First-principles data

Ir_6 on the α-cristobalite SiO2(101) surface, surface Cl concentration 4.9 nm⁻² / r2SCAN+rVV10 (remark: this method missed its lab check; reactions weren't searched for, so a lower one may exist) / energy of the configuration with broken surface bonds relative to the lowest-energy intact one -3.41 eV